First-principles data

Task: estimate the DFT (PBEsol) result for Te substituting for Bi (next to 2 La, 4 Mg and 1 Na) in NaMg4LaBi4 in P2/m (12.5% Te).
Answer: a 7.574 Å, lattice parameter b 4.797 Å, lattice constant c 8.238 Å, ⟨dNN⟩ (dopant site, 7-fold coordination) 3.140 Å and relative variation of the volume per atom -0.455 %

Task: estimate the DFT (PBEsol) result for ordered In0.25Ga0.75P0.5Sb0.5 in Cm.
Answer: average distance from Ga to its 4 nearest neighbors 2.555 Å

Task: estimate the DFT (PBEsol) result for the B2 TiOs (110) surface in Pm-3m (film thickness 13.0 Å).
Answer: WF 4.75 eV

Q: What does DFT (PBE) give for a Zn-on-Al substitution in B3 aluminum monophosphide (1 of 16 replaced) (remark: doubtful)?
A: The substitutional energy is 1.57 eV.